DFT results

Calculations on InZnY [P6_3/mmc, hexagonal] with DFT (PBEsol) yield an average volume per atom of 21.8 Å³ per atom.

With DFT (PBEsol), we obtain for wurtzite CdS [P6_3mc, hexagonal] ((10-10) plane strained biaxially by +2%, remaining dimensions unchanged) a CBM effective mass of 0.11 m0. Experimentally, unstrained CdS (P63mc) has an electron mass of 0.2 m_e (0 K).

With r2SCAN meta-GGA, we obtain for TaMg2O3 [P-3m1, trigonal] an average volume per atom of 9.7 Å³ per atom.

With PET-OMat-S (machine-learned potential), we obtain for TiRuO3 [R-3m] an average volume per atom of 11.2 Å³ per atom.

Calculations on AlCu [Pm-3m, cubic] with DFT-LDA yield a theoretical bandgap energy of 0.00 eV. In the lab, AlCu (body-centered orthorhombic) shows a band gap of 0 eV (metallic, no gap).

With DFT (PBEsol), we obtain for MnFe6Al5 [Cmmm] (-3% biaxial strain in the (001) plane, other dimensions held) a DOS near EF (about ±0.4 eV) of 1.161 states/eV per atom, a spin polarization near EF of -3.45 %, a maximum local spin moment of 1.482 μ_B, an E(ε) − E(0) of 31.10 meV atom⁻¹ and an average in-plane stress (tensile positive) of -15.15 GPa.

Calculations on SnVW2S8 [Imm2, orthorhombic] (-2.25% biaxial strain parallel to (010)) with HSE12s yield a net spin moment of 0.13 Bohr magnetons per atom.

Calculations on Au4In2SbP [I4/mmm, tetragonal] with DFT (PBEsol) yield an E_form of 0.00 eV/atom.

With DFT (PBEsol), we obtain for SnCd2MgO4 [Imm2, orthorhombic] an average volume per atom of 16.6 Å³ per atom.

With r²SCAN+rVV10, we obtain for Sn2ZrS3Te3 [P3m1] (-0.8% uniaxial strain along [11-20]) a unit-cell edge length a of 3.863 Å, a c-axis lattice parameter of 19.20 Å, a ρ_calc of 5.435 g cm⁻³, a mean nearest-neighbor separation of 2.733 Å, a minimum first-shell coordination distance d_min of Sn of 2.622 Å and a maximum first-shell Sn–neighbour separation r_max of 2.900 Å.

With DFT (PBEsol), we obtain for Mo2VTi2 [R-3m, rhombohedral] (remark: without LO-TO splitting) a highest Γ-point phonon frequency of 267 cm-1.

Calculations on Co3Ir3W2 [P-6m2, hexagonal] (+1.5% biaxial strain parallel to (11-20)) with PET-OMat-S (machine-learned potential) yield an average volume per atom of 13.7 Å³ per atom.

With PET-OMat-S (machine-learned potential), we obtain for AlGa3SbAs3 [P3m1, trigonal] a Voigt–Reuss–Hill shear modulus of 32.83 GPa, an aggregate Young's modulus Y (VRH) of 82.01 GPa, a C11 of 100.2 GPa, a C12 of 34.76 GPa, a C13 of 25.45 GPa and a C33 of 118.8 GPa.

With r2SCAN meta-GGA, we obtain for Sc5InN6 [P4/mmm] (-3% biaxial strain in the (001) plane, other dimensions held) a mean nearest-neighbor separation of 2.198 Å, a minimum first-shell coordination distance d_min of N of 2.198 Å and a maximum first-shell N–neighbour separation r_max of 2.364 Å.

Calculations on NiPt2 [P-3m1, trigonal] with HSE06 hybrid DFT (remark: doubtful: it includes the strain energy of another functional's geometry) yield an E_form of -0.36 eV/atom.

With SevenNet-l3i5 (machine-learned potential), we obtain for LuZnGe [P63/mmc] (on the lattice of LaZnGe) a Voigt–Reuss–Hill shear modulus of 11.78 GPa, an aggregate Young's modulus Y (VRH) of 32.21 GPa, a C11 of 72.95 GPa, a C12 of 38.27 GPa, a C13 of 22.07 GPa and a C33 of 60.53 GPa.